Relaxed structures from a DFT study of the gas-phase ligand exchange AlF3 + Ga(CH3)3 → Al(CH3)F2 + Ga(CH3)2F

They can include metastable forms and fragments. Learned potentials proposed many of the starting structures.

A free molecule (2 C, 1 F, 1 Ga and 6 H atoms, singlet), relaxed in ωB97X-D3(BJ):
10
pbc="F F F"
Ga -0.433 0.23 -0.066
C 0.917 1.397 0.721
H 1.051 2.287 0.085
H 1.889 0.9 0.845
H 0.571 1.75 1.705
C -0.478 -1.629 -0.656
H 0.491 -2.135 -0.542
H -1.236 -2.181 -0.078
H -0.78 -1.673 -1.714
F -1.993 1.054 -0.301

The products' complex (1 Al, 3 C, 3 F, 1 Ga and 9 H atoms, singlet), relaxed in ωB97X-D3(BJ):
17
pbc="F F F"
Al 0.097 -0.689 1.539
F -1.193 -0.387 0.34
F 0.21 -2.338 1.727
F 1.253 -0.228 0.258
Ga -0.041 -0.021 -1.263
C 0.069 0.517 3.046
H -0.016 1.569 2.727
H 0.988 0.427 3.649
H -0.78 0.304 3.716
C -0.178 1.893 -1.553
H 0.675 2.263 -2.143
H -1.102 2.144 -2.096
H -0.188 2.418 -0.587
C 0.039 -1.714 -2.205
H 0.914 -1.755 -2.871
H 0.116 -2.532 -1.472
H -0.865 -1.871 -2.814

An intermediate (1 Al, 3 C, 3 F, 1 Ga and 9 H atoms, singlet), relaxed in ωB97X-D3(BJ):
17
pbc="F F F"
Al 1.411 0.752 1.348
F 1.045 2.306 1.793
F 2.579 -0.062 2.192
F 1.704 0.695 -0.374
Ga -0.152 -0.065 -0.702
C -0.28 -0.415 1.488
H 0.034 -1.448 1.695
H -1.341 -0.441 1.181
H -0.377 0.101 2.466
C -1.179 1.523 -1.169
H -0.945 2.341 -0.471
H -0.938 1.858 -2.189
H -2.262 1.326 -1.123
C 0.133 -1.849 -1.427
H -0.741 -2.492 -1.238
H 0.299 -1.814 -2.514
H 1.011 -2.316 -0.956
